Simulation summary

Si: silicon with 1 B and 2 P added, and 2 Si removed, in charge state +1, structure 8a707e | r2SCAN meta-GGA | energy relative to the starting structure: -1.87 eV